First-principles data

gaseous SiH3OSiOSiH3 by ωB97X-D3(BJ) -> electric dipole moment 1.32 D
zincblende Si0.5Ge0.5, C_Si-v_Si complex, an ordered alloy, charge -1, spin 1/2, about Cs symmetry, nucleus: Ge with 3 Si at 2.41 to 2.44 Å, with the most spin, mean of 2 alike by HSE06 (remark: the ground state is unsure; may be spin-contaminated) -> net unpaired spin inside the atomic Voronoi polyhedron 0.289 electrons, integrated s spin density inside the atomic PAW sphere 0.045 electrons, spin-up minus spin-down p occupation in the atom's PAW sphere 0.130 electrons
adsorbate-free W(110), F atom (bonded to W of the surface) of reacted hexafluorobutadiene (split into 3 × F (on W) and C4F3 (on W)), areal coverage of 0.88 per square nanometer by r2SCAN ΔSCF on r2SCAN+rVV10 geometries (remark: not checked against measurements; other products may be lower) -> core-level shift (CLS) of F 1s, after addition of the surface's pre-adsorption work function, with respect to F bonded to C and 1.31 Å from its heavy neighbour in the free C4F6 molecule -6.13 eV, initial-state part of the F 1s shift (relative to F bonded to C in gaseous C4F6, 1.31 Å from its heavy neighbour, after adding the adsorbate-free surface's work function) -2.20 eV, final-state (screening) part of the F 1s shift (relative to F bonded to C in gaseous C4F6, 1.31 Å from its heavy neighbour, after adding the adsorbate-free surface's work function) -3.93 eV
InGaZnO4 in the amorphous state, Ga atom (bonded to 4 O; 3.30 Å from the defect) at an O vacancy holding two H (charge +2; as one H on metal and a hydroxyl; the missing O was bonded to 1 In, 1 Ga and 1 Zn; nearest metals Zn at 1.9 Å, Ga at 2.0 Å, In at 2.5 Å, Ga at 2.7 Å and Ga at 3.1 Å) by r2SCAN (remark: such values missed their lab check; a learned potential made the glass) -> ⁷¹Ga quadrupolar coupling constant C_Q 13.5 MHz, EFG asymmetry parameter η 0.76
IrAl (CsCl prototype), Σ3 (112)[1-10] symmetric tilt grain boundary, Cu on Al site, replacing Al at the most open boundary site, coverage of one solute atom per 0.88 nm² by r2SCAN (remark: not checked against measurements) -> solute binding energy relative to a substitutional site in bulk IrAl, negative if bound 0.44 eV
F_O defect in a-In-Ga-O (In/Ga = 1/5) by HSE06 (relaxed in HSE06) (remark: a learned potential made the glass; not checked against measurements) -> standard deviation across sites of the reaction energy ΔE for V_O (q = 0) + ½F2 → filled vacancy (q = +1) at EF = E_CBM 0.40 eV, standard deviation across sites of the reaction energy ΔE for V_O (q = +2) + ½F2 → filled vacancy (q = +1) at EF = E_CBM 0.63 eV
gas-phase reaction Hf(CH3O)(MeCp)2(CH3) + SiH3NHSiH3 → Hf(N(SiH3)2)(CH3O)(MeCp)2 + CH4, second reactant: a molecular model of an imide bridge; surface modeled: silicon nitride by transition-state theory with Eckart tunneling on ωB97M-V//ωB97X-D3(BJ) (remark: not checked against measurements) -> high-pressure-limit log₁₀(reaction efficiency per collision) at 100 °C -20.6, high-pressure-limit log₁₀(reaction efficiency per collision) at 200 °C -18.1, high-pressure-limit log₁₀(reaction efficiency per collision) at 300 °C -16.4, high-pressure-limit log₁₀(reaction efficiency per collision) at 400 °C -15.2
diamond cubic Si (Fd-3m), interstitial Mn, charge 0, spin 3/2, about C3v symmetry, nucleus: Si with 4 Si at 2.34 to 2.40 Å and 1 Mn at 2.78 Å, 2.78 Å from the atom with the most spin, mean of 3 alike by PBEsol on HSE06 geometries (remark: the isotropic part lacks core polarization) -> isotropic hyperfine interaction with the ²⁹Si nucleus -2.27 MHz, anisotropic HF interaction constant b for ²⁹Si (defined by A∥ = a + 2b) 0.22 MHz